DFT results

Compound & Symmetry & System & Functional & Remark & Result \\
\hline
cubic sodium lead iodide (NaPbI3) & Pm-3m & - & PBEsol & - & directional harmonic mean hole mass ⟨1/m_h*⟩⁻¹ 0.129 mₑ \\
monoclinic scandium gallium aluminum nitride (Sc3GaAl2N6) & Cm & - & r2SCAN & doubtful & directional harmonic mean hole mass ⟨1/m_h*⟩⁻¹ 8.332 mₑ \\
tetragonal hafnium germanate & P-42_1m & - & PBEsol & - & directional harmonic mean hole mass ⟨1/m_h*⟩⁻¹ 1.873 mₑ; Hill shear modulus 115.7 GPa; modulus of elasticity (Hill average) 296.0 GPa; elastic stiffness c11 288.9 GPa; elastic stiffness c12 181.7 GPa \\
h-boron nitride & - & +0.8% uniaxial strain along [1-100] & r2SCAN & doubtful & directional harmonic mean hole mass ⟨1/m_h*⟩⁻¹ 0.984 mₑ \\